Calculated properties

When the reaction MoOCl4* → MoOCl3* + Cl* on Mo(111) is calculated with r²SCAN+rVV10//rev-vdW-DF2 (remark: the same calculation in rev-vdW-DF2 missed its lab check; it probably has a faster way to split; no saddle, as the path falls straight to the products; a reactant or product has no intact minimum; further bonds break past the saddle), the apparent barrier along the proposed path, referenced to the gas-phase reactant is -7.39 eV.
We ran r²SCAN+rVV10//rev-vdW-DF2 on the reaction AlH3(N(CH3)3)* → AlH2(N(CH3)3)* + H* on Ir(111) precovered with 11.6 Al per nm² (slab cell with a surface area of 1.03 nm²) (remark: the same calculation in rev-vdW-DF2 missed its lab check on clean surfaces' barriers; the surface itself rearranges; the search may have missed a lower arrangement of the layer; no saddle, as the path falls straight to the products) and found that its apparent barrier along the proposed path, referenced to the gas-phase reactant is -1.67 eV.
We ran r²SCAN+rVV10//rev-vdW-DF2 on the reaction Rh(acac)3* → Rh(acac)2* + acac* on Rh(111) precovered with 7.6 H per nm² (1.57 nm² cell, acac: acetylacetonate) (remark: the same calculation in rev-vdW-DF2 missed its lab check on clean surfaces' barriers; the energy of spin polarization is rev-vdW-DF2's; any barrier to entering the layer is left out; no saddle, and the path may rise further; the slab's lower magnetic state isn't used) and found that its apparent barrier along the proposed path, referenced to the gas-phase reactant is -1.60 eV.
We ran r²SCAN+rVV10//rev-vdW-DF2 on the reaction O2* → 2 O* on Ru(0001) precovered with 2.9 tmm per nm² (1.02 nm² cell, tmm: trimethylenemethane) (remark: the same calculation in rev-vdW-DF2 missed its lab check on clean surfaces' barriers; any barrier to entering the layer is left out; no saddle, as the path falls straight to the products; the top lies below the separated reactants or products) and found that its apparent barrier along the proposed path, referenced to the gas-phase reactant is -2.35 eV.
When the reaction SiI4* → SiI3* + I* on Si/Ti-terminated C54-TiSi2(131) (axes a < b < c) is calculated with rev-vdW-DF2 (remark: this method missed its lab check; it probably has a faster way to split; no saddle, as the path falls straight to the products; a reactant or product has no intact minimum), the apparent barrier along the proposed path, referenced to the gas-phase reactant is -2.92 eV.
We ran rev-vdW-DF2 on I-I bond scission in adsorbed I2 to give 2 I* on W(110) (remark: this method missed its lab check; no saddle, as the path falls straight to the products; a reactant or product has no intact minimum) and found that its apparent barrier along the proposed path, referenced to the gas-phase reactant is -4.54 eV.